DFT results

- Ni4Ga3Si (R3), (21-31) surface: r2SCAN molecular H2 adsorption energy (DFT, r2SCAN) -0.48 eV
- (110)-oriented ordered CeSe0.5S0.5 surface (P4/mmm, #123): r2SCAN molecular H2 adsorption energy (DFT, r2SCAN) -0.23 eV
- (010)-oriented CeTc4P2 surface (Cmmm, #65): r2SCAN molecular H2 adsorption energy (DFT, r2SCAN) -0.12 eV
- (100)-oriented Sc3ZrN3 surface (I-43m, #217): r2SCAN molecular H2 adsorption energy (DFT, r2SCAN) -0.11 eV
- (001)-oriented Ba6GeO2 surface (C2/m, #12): r2SCAN molecular H2 adsorption energy (DFT, r2SCAN) -0.08 eV
- (114)-oriented AgAl3As2Te2 surface (P-4m2, #115): r2SCAN molecular H2 adsorption energy (DFT, r2SCAN) -0.08 eV
- In5P3Te3 (Pmm2), (100) surface: r2SCAN molecular H2 adsorption energy (DFT, r2SCAN) -0.07 eV
- (001)-oriented YNbSi surface (P4/nmm, #129): r2SCAN molecular H2 adsorption energy (DFT, r2SCAN) -0.15 eV
- SrAg8In4 (I4/mmm), (100) surface: r2SCAN molecular H2 adsorption energy (DFT, r2SCAN) -0.09 eV
- (111)-oriented ZrTaN3 surface (Ibca, #73): r2SCAN molecular H2 adsorption energy (DFT, r2SCAN) -0.16 eV
- (100)-oriented CdAl4O7 surface (C2/c, #15): r2SCAN molecular H2 adsorption energy (DFT, r2SCAN) -0.14 eV
- (100)-oriented Aurivillius-phase SBT surface (Cmc21, #36): r2SCAN molecular H2 adsorption energy (DFT, r2SCAN) -0.09 eV
- LiZn2AlSe4 (I-42m), (101) surface: r2SCAN molecular H2 adsorption energy (DFT, r2SCAN) -0.16 eV
- (110)-oriented chalcopyrite magnesium silicon arsenide surface: r2SCAN molecular H2 adsorption energy (DFT, r2SCAN) -0.12 eV
- (110)-oriented Zr2N surface (P42/mnm, #136): r2SCAN molecular H2 adsorption energy (DFT, r2SCAN) -0.31 eV
- (011)-oriented LaMo5O8 surface (P21/c, #14): r2SCAN molecular H2 adsorption energy (DFT, r2SCAN) -0.17 eV
- (001)-oriented BaAg2GeS4 surface (I-42m, #121): r2SCAN molecular H2 adsorption energy (DFT, r2SCAN) -0.09 eV
- (11-20)-oriented TmBiTe3 surface (R3m, #160): r2SCAN molecular H2 adsorption energy (DFT, r2SCAN) -0.24 eV
- (100)-oriented ZrSnO4 surface (Cmmm, #65): r2SCAN molecular H2 adsorption energy (DFT, r2SCAN) -0.16 eV
- (100)-oriented zirconium ditelluride surface (Fd-3m, #227): r2SCAN molecular H2 adsorption energy (DFT, r2SCAN) -0.18 eV
- (101)-oriented ThMn12-type titanium beryllide surface: r2SCAN molecular H2 adsorption energy (DFT, r2SCAN) -0.50 eV
- (100)-oriented SrAg8Al4 surface (I4/mmm, #139): r2SCAN molecular H2 adsorption energy (DFT, r2SCAN) -0.07 eV
- (10-13)-oriented Zr2TaB6 surface (P6/mmm, #191): r2SCAN molecular H2 adsorption energy (DFT, r2SCAN) -0.38 eV
- chalcopyrite ZnSiAs2 (I-42d), (102) surface: r2SCAN molecular H2 adsorption energy (DFT, r2SCAN) -0.05 eV